Crystal  Symmetry  System  Functional  Result
monoclinic Sc₅Rh₂  C2/c, #15  (111̄) face  r2SCAN  work function 3.33 eV
orthorhombic scandium disilicide (ScSi₂)  Cmcm, #63  -  r2SCAN  mass per unit volume 3.32 g/cm^3; energy relative to competing phases 73 meV per atom; crystal binding energy relative to isolated atoms 4.96 eV/atom; density of states at the Fermi level 0.35 per eV per atom
cubic Ru₂TiGe  Fm3̄m, #225  -  HSE06  theoretical energy band gap 0.69 eV
NaZr4C2O4  P2/m  -  r2SCAN  mass per unit volume 5.16 g/cm^3; energy relative to competing phases 102 meV per atom; crystal binding energy relative to isolated atoms 6.92 eV/atom; density of states at the Fermi level 0.16 per eV per atom